| Compound | System | Theory | Remark | Result |
|---|---|---|---|---|
| elementary step Co(CH2CHCH2)* + * → Co* + CH2CHCH2* on CoSi2(110) (Co/Si termination) | - | r2SCAN+rVV10//rev-vdW-DF2 | the same calculation in rev-vdW-DF2 missed its lab check | activation barrier from the adsorbed reactant 0.49 eV |
| fluorinated (-111) surface of monoclinic ZrO2 (18.0 F per nm²) | etch step HF(g) → F (on 1 Zr) + H (on 1 O), with the surface's Zr-F and Zr-F formed, and O-Zr and Zr-F parted (HF splitting its H-F bond, starting over Zr and O), 1.33 nm² cell | r2SCAN+rVV10 | the saddle covers only a later part of the step; the surface is metastable, as it has a lower form | F-H distance at the transition state (a bond that the reaction breaks) 1.20 Å; lower bound on the transition state's imaginary frequency 618 cm-1 |